Q: What does ωB97M-V/SMD//B3LYP-D4 give for the reaction in water in which the HO2⁻ anion oxidizes the Si–H bond of SiH2F-H (with 3 extra water molecules treated explicitly, 1 mol L⁻¹ etchant, oxidation via a multistep mechanism) (remark: this method missed its lab check)?
A: The ΔG_RC relative to isolated reactants (T = 25 °C) is 28.7 kJ/mol, the relative Gibbs energy of the intermediate adduct (25 °C, separated reactants taken as zero) is -35.8 kJ/mol and the G(product complex) − G(separated reactants) at 25 °C is -461.7 kJ/mol.

Task: estimate the PBE0-D3(BJ)/SMD//B3LYP-D4 result for the aqueous cleavage of the Si-O bond of SiF3-OSi(CH3)3 (a cluster model of a silylated oxide or low-k film) by acid hydrolysis with H3O⁺ (3 extra explicit H2O, [etchant] = 1 M, associative pathway) (remark: this method missed its lab check).
Answer: ΔG_RC relative to isolated reactants (T = 25 °C) 39.1 kJ/mol, Gibbs energy change from the separated reactants to the first intermediate (adduct) at 25 °C 57.1 kJ/mol, Gibbs free energy of the second transition state (H transfer) relative to the separated reactants at 25 °C 75.1 kJ/mol, free energy of intermediate 2 (an adduct) with respect to the isolated reactants at 25 °C 67.1 kJ/mol, G_rel of the 3rd TS (H transfer, T = 25 °C, zero at separated reactants) 67.3 kJ/mol and G(product complex) − G(separated reactants) at 25 °C 54.3 kJ/mol

Q: What does LC-ωPBE-D3(BJ)/SMD//B3LYP-D4 give for the hydrolysis of the Si–H bond of the silicon cluster model SiH(SiH3)2-H in water (neat H₂O, associative path, 3 added explicit H₂O) (remark: this method missed its lab check)?
A: The ΔG_RC relative to isolated reactants (T = 25 °C) is 21.9 kJ/mol, the relative Gibbs energy of the intermediate adduct (25 °C, separated reactants taken as zero) is 123.0 kJ/mol, the G_TS2 − ΣG(isolated reactants) at 25 °C (cleavage of the Si–H bond accompanied by 2 H transfers) is 125.9 kJ/mol and the G(product complex) − G(separated reactants) at 25 °C is -21.3 kJ/mol.

Task: estimate the LC-ωPBE-D3(BJ)/SMD//B3LYP-D4 result for the NH3-assisted Si-O hydrolysis step in aqueous etching of SiO2 (modeled by the Si(OH)2F-OSi(OH)3 cluster) (3 extra explicit H2O, [etchant] = 1 M, associative pathway) (remark: this method missed its lab check).
Answer: ΔG_RC relative to isolated reactants (T = 25 °C) -4.8 kJ/mol, first transition-state free energy referenced to the reactants at infinite separation (silicon–oxygen bond formation, 25 °C) 41.3 kJ/mol, Gibbs energy change from the separated reactants to the first intermediate (adduct) at 25 °C 32.5 kJ/mol, ΔG(separated reactants → TS2) at 25 °C with 2 H transfers in TS2 34.9 kJ/mol, free energy of intermediate 2 (an adduct) with respect to the isolated reactants at 25 °C -3.4 kJ/mol and free energy at 25 °C of the third activated complex (cleavage of the Si-O bond) with the separated reactants taken as zero 34.3 kJ/mol